Simulation summary

formula, symmetry, measured, method, remark, result
KGdHgTe3, Cmcm, -, r²SCAN+rVV10, -, heat of formation -1.14 eV per atom
C₈H₁₄Cl₂N₁₀, #2, -, r²SCAN+rVV10, -, m_e* (DOS) 3.2 m0; N_C (300 K) 1.4e+20 cm^-3; energy of the next conduction band above the lowest one 2.03 eV; hole effective mass m_h* 3.2 m0; density-of-states mass m_d* for holes 5.0 m0; hole effective density of states (Nv) at 300 K 2.8e+20 cm^-3
Pd4Au3, C2/m, -, DFT-r2SCAN, -, Pd 4d PDOS per atom integrated over occupied states 9.4; occupied Pd 4d band center relative to the Fermi level -2.03 eV; Au 5d PDOS per atom integrated over occupied states 9.7; occupied Au 5d band center relative to the Fermi level -3.98 eV
VMoP2, P-3m1, -, DFT-r2SCAN, -, shear modulus of elasticity 148 GPa; Young's modulus of elasticity 357 GPa; lateral contraction ratio ν 0.21; mass per unit volume 6.28 g/cm^3; bulk modulus of elasticity 198 GPa; universal anisotropy factor A_U 0.82
Mn₂Fe₃Cr(PO₄)₆, #1, -, r²SCAN+U, -, avg. Bader charge (Mn) 1.79 e; avg. Bader charge (Fe) 2.06 e; avg. Bader charge (Cr) 2.18 e; avg. Bader charge (P) 3.90 e; avg. Bader charge (O) -1.47 e
strontium palladium fluoride (SrPdF₄), #140, -, DFT-r2SCAN, -, avg. Bader charge (Sr) 1.74 e; avg. Bader charge (Pd) 1.15 e; avg. Bader charge (F) -0.72 e
palladium zinc arsenide (Pd₅ZnAs), #123, -, DFT-r2SCAN, -, DOS(E_F) 0.31 per eV per atom
TiGa₃ intermetallic, #139, -, DFT-r2SCAN, -, average imaginary part of the interband relative permittivity (800–2500 nm) 26
SrMnF4, Cmcm, -, DFT-HSE06, -, maximum absolute site-projected moment within Mn spheres 4.16 Bohr magnetons
Cr₆RhIr₅ intermetallic, #71, -, DFT-r2SCAN, -, Cr 3d PDOS per atom integrated over occupied states 5.0; occupied Cr 3d band center relative to the Fermi level -2.03 eV; Rh 4d PDOS per atom integrated over occupied states 8.3; occupied Rh 4d band center relative to the Fermi level -2.88 eV; Ir 5d PDOS per atom integrated over occupied states 7.9; occupied Ir 5d band center relative to the Fermi level -3.23 eV
sodium manganese titanium sulfide (Na₂Mn₂TiS₆), #12, -, DFT-r2SCAN, -, effective mass of holes in the b direction 1.9 m0; hole effective mass m_h* at 8° from [100] 2.2 m0; effective mass of holes at 8° to the ab-plane normal 15 m0
cerium samarium nitride (CeSm₃N₄), #65, -, DFT-HSE06, 4f levels left out, calculated energy gap 0.00 eV
platinum indium antimonide (Pt₇InSb₂), #139, -, DFT-r2SCAN, -, interband ε_2 at 0.5 eV 39; interband ε_2 at 0.75 eV 60; interband ε_2 at 1 eV 48; interband ε_2 at 1.25 eV 32; interband ε_2 at 1.5 eV 33; interband ε_2 at 2 eV 22
Fe4CoSiB2, I4/mcm, -, DFT-r2SCAN, "metallic, and in good metals electrons carry most of the heat", Pugh's ratio B/G 1.89; longitudinal sound velocity v_L 7.06 km s⁻¹; shear wave velocity 3.93 km s⁻¹; mean acoustic wave velocity 4.38 km s⁻¹; θ_D 611 K; glass limit of κ_lat 1.8 W/m·K
RbAg2SnCl8, P-1, -, r²SCAN+rVV10, -, Ag–Cl nearest-neighbor distance 2.42 Å; Sn–Cl nearest-neighbor distance 2.42 Å; Rb–Cl nearest-neighbor distance 3.21 Å
BaPd₂Bi₂ intermetallic, #129, -, r²SCAN+rVV10, -, volume 26.1 Å3/atom
Sr8In2P, C2/m, -, DFT-r2SCAN, -, DOS(E_F) 0.60 per eV per atom
post-perovskite CaRuO₃, -, "CaRuO3 (Pnma): band gap = 0 eV (a metal, no gap)", DFT-HSE06, -, calculated energy gap 1.78 eV
La5Pt4Au, Immm, -, DFT-r2SCAN, -, T_lum (film thickness 10 nm) 51 %; width of the hyperbolic region 0.00 eV; average imaginary part of the interband relative permittivity (800–2500 nm) 18
K₂(HF)₄(HF₂)F, #14, -, DFT-r2SCAN, -, bandgap pressure coefficient α_P 177 meV/GPa; calculated band gap volume deformation potential -3.60 eV; calculated dE_g^dir/d ln V -3.65 eV; bulk modulus of elasticity 20.4 GPa
alpha-AgVO₃, #15, -, r²SCAN shifted to the HSE06 gap, -, principal refractive index at 589 nm (axis inclined 16° to c) 2.15; refractive index n_b at 589 nm 2.33; refractive index n at 37° from [100] (λ = 589 nm) 2.52
thallium gadolinium copper sulfide (TlGd₂CuS₄), #63, -, DFT-HSE06, -, calculated E_g^dir 2.13 eV; calculated band gap in the presence of spin-orbit coupling 1.72 eV
Sr5Ti2N6, P-1, -, r²SCAN shifted to the HSE06 gap, -, "calculated offset of the absorption onset above the band gap 0.54 eV; E_onset (direct absorption, α = 10/μm) 3.38 eV; coefficient of direct absorption for 589 nm light 0.00 per μm; η_max of an ideal 0.5 μm thick solar cell (direct transitions only) 4.7 %"
La₆AuIn₃ intermetallic, #58, -, DFT-r2SCAN, -, heat of formation -0.53 eV per atom
C₁₂H₁₁NO₃, #7, -, r²SCAN+rVV10, -, calculated energy gap 3.31 eV
lanthanum gold aluminum germanide (La₂Au₄AlGe₃), #115, -, DFT-r2SCAN, -, DOS(E_F) (with SOC) 0.33 per eV per atom
LaPdAu intermetallic, #189, -, DFT-r2SCAN, -, avg. Bader charge (La) 1.59 e; avg. Bader charge (Pd) -0.73 e; avg. Bader charge (Au) -0.86 e
Ac(OH)₃, #176, -, r²SCAN shifted to the HSE06 gap, -, "E_onset (direct absorption, α = 1/μm) 5.11 eV; calculated offset of the absorption onset above the band gap 0.05 eV; E_onset (direct absorption, α = 10/μm) 6.60 eV; coefficient of direct absorption for 589 nm light 0.00 per μm; η_max of an ideal 0.5 μm thick solar cell (direct transitions only) 0.0 %"
CaLa2Si2, P4/mbm, -, DFT-r2SCAN, -, DOS(E_F) 0.34 per eV per atom
strontium nickel bismuth antimonide (SrNi₂BiSb), #11, -, DFT-r2SCAN, -, Fermi-level DOS projected onto Sr 4d orbitals (per eV per Sr atom) 0.35; Fermi-level DOS projected onto Ni 3d orbitals (per eV per Ni atom) 0.67; Fermi-level DOS projected onto Bi 6s orbitals (per eV per Bi atom) 0.055; Fermi-level DOS projected onto Bi 6p orbitals (per eV per Bi atom) 0.34; Fermi-level DOS projected onto Sb 5s orbitals (per eV per Sb atom) 0.025; Fermi-level DOS projected onto Sb 5p orbitals (per eV per Sb atom) 0.47
Y₂Sc₆Zr intermetallic, #189, -, DFT-r2SCAN, -, magnetization 0.002 T; spin polarisation at the Fermi level 14 %
C₉H₁₄Cl₃HgN, #40, -, r²SCAN with spin–orbit coupling, -, hole-band spin splitting 16 meV; valence-band spin-splitting coefficient α 0.22 eV Å; spin splitting of the conduction band 0.00 meV